As₂CuMnY (I4̄m2, No. 119) by r2SCAN (remark: not the ground state; doubtful: it relaxed to a cell whose proportions differ from the given one's by over 8%) → average volume per atom 18.5 A^3/atom
C₆Ca₃Mg (Pm, No. 6) by HISS → average volume per atom 15.8 A^3/atom